triclinic Ag2CdZn3Ga2S8 (010) surface (space group P1)
functional: r²SCAN+rVV10
E_surf: 0.56 J/m2

cubic CuSc5S8 (210) surface (space group F-43m)
functional: DFT (r2SCAN)
E_surf: 0.67 J/m2

orthorhombic Ag3Pb2Cl7 (201) surface (space group Cmc2_1)
functional: r²SCAN+rVV10
remark: perhaps lowered by a distortion
E_surf: 0.35 J/m2

V4Si2C (space group Pbam), (010) surface
functional: DFT (r2SCAN)
E_surf: 2.73 J/m2

trigonal Y5N4 (01-13) surface (space group P-3m1)
functional: DFT (r2SCAN)
E_surf: 1.04 J/m2

monoclinic Mg2In7 (11-3) surface (space group C2/m)
functional: DFT (r2SCAN)
E_surf: 0.38 J/m2

monoclinic Ti5O (311) surface (space group C2/c)
functional: DFT (r2SCAN)
E_surf: 2.13 J/m2

monoclinic Ag2Al2Te3Se (101) surface (space group C2)
functional: DFT (r2SCAN)
E_surf: 0.36 J/m2

Co9Ge4B2 (space group I-42m), (321) surface
functional: DFT (r2SCAN)
E_surf: 1.89 J/m2

triclinic BaCa2Si3O9 (001) surface (space group P-1)
functional: DFT (r2SCAN)
E_surf: 0.42 J/m2

ZrNi3Ga2 (space group P63/mmc), (10-14) surface
functional: DFT (r2SCAN)
E_surf: 1.81 J/m2

orthorhombic AgHgTeF (211) surface (space group Pmma)
functional: DFT (r2SCAN)
remark: perhaps lowered by a distortion
E_surf: 0.14 J/m2

monoclinic Y3Te2S2 (001) surface (space group C2/m)
functional: r²SCAN+rVV10
E_surf: 0.54 J/m2

orthorhombic MgCd2O3 (100) surface (space group Cmc2_1)
functional: DFT (r2SCAN)
E_surf: 1.03 J/m2

tetragonal MgZnSi2P4 (110) surface (space group I-4)
functional: DFT (r2SCAN)
E_surf: 0.91 J/m2

tetragonal ScHf5Si4 (120) surface (space group P4/m)
functional: DFT (r2SCAN)
E_surf: 2.14 J/m2

BaAgZn (space group P-6m2), (11-22) surface
functional: DFT (r2SCAN)
E_surf: 0.56 J/m2

orthorhombic CsCuZrSe3 (010) surface (space group Cmcm)
functional: DFT (r2SCAN)
E_surf: 0.26 J/m2

monoclinic LiNb2O5 (010) surface (space group Cc)
functional: DFT (r2SCAN)
E_surf: 0.97 J/m2

FeZn7 (space group Fm-3m), (331) surface
functional: DFT (r2SCAN)
E_surf: 1.06 J/m2

monoclinic CrP2O7 (12-1) surface (space group P2_1)
functional: DFT (r2SCAN)
remark: may be polar
E_surf: 0.83 J/m2

triclinic Bi3InTa4O16 (04-1) surface (space group P1)
functional: DFT (r2SCAN)
E_surf: 1.00 J/m2

trigonal TiV3Ga2C2 (10-10) surface (space group P3m1)
functional: DFT (r2SCAN)
E_surf: 2.06 J/m2

CrRh3 (space group P-6m2), (0001) surface
functional: DFT (r2SCAN)
E_surf: 1.89 J/m2

orthorhombic Sr2PbO4 (101) surface (space group Pbam)
functional: DFT (r2SCAN)
E_surf: 0.84 J/m2

double perovskite Ca2NiWO6 (10-1) surface
functional: r²SCAN+U
E_surf: 1.23 J/m2

CaFe2O4-type CaCo2O4 (100) surface, NM calculation
functional: r²SCAN+U
E_surf: 1.58 J/m2

tetragonal PtAu (102) surface (space group P4/mmm)
functional: DFT (r2SCAN)
E_surf: 1.44 J/m2

orthorhombic BiCuPdS3 (001) surface (space group P2_12_12_1)
functional: DFT (r2SCAN)
E_surf: 0.32 J/m2

trirutile Fe2TeO6 (100) surface
functional: DFT (r2SCAN)
E_surf: 1.12 J/m2

PrPd4Sb2 (space group P42/mnm), (210) surface
functional: DFT (r2SCAN)
E_surf: 1.07 J/m2

MgCu2-type ZrZn2 (100) surface
functional: DFT (r2SCAN)
E_surf: 1.80 J/m2